BH2* → BH* + H* on Ru(10-11)
functional: RPBE//rev-vdW-DF2
remark: not checked against measurements
reaction energy (each species adsorbed separately): -0.42 eV

the reaction Al(CH3)3* + MoO2I2* → Al(CH3)3I* + MoO2I* on Mo(110)
functional: RPBE//rev-vdW-DF2
remark: this method puts whole depositions too far uphill; an adsorbate has partly split; a pose with a barely broken bond is lower; a bond is so stretched that an adsorbate may be little more than its pieces
reaction energy (each species adsorbed separately): 0.60 eV